Simulation summary

Within r²SCAN+U+rVV10, C$_2$H$_6$CoO$_6$ [No. 14] is found to have a nearest-neighbour bond length d(H–O) of 0.98 Å, a nearest-neighbour bond length d(H–C) of 1.10 Å, a nearest-neighbour bond length d(C–O) of 1.26 Å and a nearest-neighbour bond length d(Co–O) of 2.05 Å. CaInSn4 [Cmmm] was studied in DFT-r2SCAN, where its CIE L* equals 90, its redness (a*) equals -1, its yellowness (b*) equals 1 and its colour coordinate C* (CIELAB) equals 1. Ca$_5$(BO$_3$)$_3$F [No. 8] was studied in DFT-r2SCAN, where its valence-band hole effective mass at an angle of 26° to the reciprocal axis a* equals 2.0 m_0, its hole effective mass along the b axis equals 4.3 m_0 and its m$_h$* (26° from c) equals 25 m_0. Ca$_4$NF$_5$ [No. 71] was studied in DFT-r2SCAN, where its ⟨q$_{Bader}$⟩(Ca) equals 1.57 e, its ⟨q$_{Bader}$⟩(N) equals -2.00 e and its ⟨q$_{Bader}$⟩(F) equals -0.86 e. SrRuP [No. 129] was studied in r²SCAN+rVV10, where its reflectivity at 450 nm equals 31 %, its reflectivity at 550 nm equals 41 %, its reflectivity at 633 nm equals 43 % and its reflectivity at 650 nm equals 42 %. Nb$_4$W$_3$Mo$_4$ [No. 12] was studied in DFT-r2SCAN, where its modulus of rigidity equals 99.4 GPa, its modulus of elasticity equals 263 GPa, its Poisson's ratio equals 0.32, its ρ equals 12 g/cm^3, its modulus of hydrostatic compression equals 249 GPa and its universal anisotropy index A^U equals 0.36. Within r²SCAN+rVV10, Bi4MnSe7 [C2/m] is found to have a stiffness coefficient c$_{11}$ of 64.7 GPa, a stiffness coefficient c$_{12}$ of 29.6 GPa, a stiffness coefficient c$_{13}$ of 24.3 GPa, a stiffness coefficient c$_{22}$ of 87.4 GPa, a stiffness coefficient c$_{23}$ of 20.1 GPa and a stiffness coefficient c$_{33}$ of 64.3 GPa. TaPt$_8$ [No. 139] was studied in DFT-r2SCAN (remark: metallic, and in good metals electrons carry most of the heat), where its B/G equals 3.08, its longitudinal wave speed c$_L$ equals 4.34 km s⁻¹, its speed of sound (transverse waves) equals 2.07 km s⁻¹, its average sound speed v$_{avg}$ equals 2.33 km s⁻¹, its T$_{Debye}$ equals 278 K and its minimum lattice contribution to the thermal conductivity equals 0.76 W m-1 K-1. RhSbS [No. 61] was studied in DFT-r2SCAN, where its computed direct band gap equals 1.14 eV and its computed SOC-corrected band gap equals 0.99 eV. Within DFT-r2SCAN, MnPdPtZn [No. 119] is found to have a Pd quadrupolar coupling constant C$_Q$ (absolute value) of 91.6 MHz, a highest-frequency Pd NQR line of 27.5 MHz, a Zn-site V$_{zz}$ of -1.18 ×10²¹ V/m², a (V$_{xx}$ − V$_{yy}$)/V$_{zz}$ at the Zn site of 0.00, a Zn quadrupolar coupling constant C$_Q$ (absolute value) of 3.49 MHz and a highest-frequency Zn NQR line of 1.05 MHz. Within DFT-r2SCAN, SrMgPt [Pnma] is found to have a plasma energy of 3.73 eV, a root mean square (RMS) electron velocity on the Fermi surface of 6.39 ×10⁵ m/s, a resistivity–mean free path product (ρλ) of 24.1 ×10⁻¹⁶ Ω m², a ħω_p,min of 3.36 eV, a Drude plasma energy (maximum over directions) of 4.06 eV and a resistivity–mean free path product along the best axis of 19.8 ×10⁻¹⁶ Ω m². bct B4ErRh4 was studied in DFT-r2SCAN, where its imaginary part of the dielectric constant due to interband transitions at 3 eV equals 14 and its imaginary part of the dielectric constant due to interband transitions at 5 eV equals 7.8. LiBa$_4$Sb$_3$O$_{12}$ [No. 229] was studied in DFT-r2SCAN, where its avg. Bader vol. (Li) equals 3.4 Å³, its avg. Bader vol. (Ba) equals 21.8 Å³, its avg. Bader vol. (Sb) equals 9.0 Å³ and its avg. Bader vol. (O) equals 13.5 Å³. Within r²SCAN+rVV10, SrZnAsBr [No. 166] is found to have a computed direct band gap of 0.89 eV. La5Ni2Al3 [Cmcm] was studied in DFT-r2SCAN, where its La 5d projected DOS at the Fermi level (states/eV per La atom) equals 0.95, its La 4f projected DOS at the Fermi level (states/eV per La atom) equals 0.10, its Ni 3d projected DOS at the Fermi level (states/eV per Ni atom) equals 0.46 and its Al 3p projected DOS at the Fermi level (states/eV per Al atom) equals 0.51. Within DFT-r2SCAN, Mg$_5$Au$_4$In [No. 123] is found to have a ⟨q$_{Bader}$⟩(Mg) of 1.60 e, a ⟨q$_{Bader}$⟩(Au) of -1.73 e and a ⟨q$_{Bader}$⟩(In) of -1.08 e.